Calculations on the (0001) surface of SnGeSeS [R3m] with r²SCAN+rVV10 yield a specific surface energy of 0.14 J/m2.